Computed values

wurtzite AlN with La on 8.33% of the cation sites, (0001) film at -1% biaxial strain, one quasi-random Al44La4N48 cell; DFT (LDA) (remark: the same calculation in r2SCAN+rVV10 missed its lab check); electromechanical coupling coefficient k_t² 5.8 %